Simulation summary

Task: estimate the DD-RSH-CAM result for La on Al's site in Al4Sb3As (P-43m) (an ordered alloy).
Answer: nearest-neighbour La–As distance, charge state 0 2.84 angstrom and distance of the La atom from the lattice site, charge 0 1.12 angstrom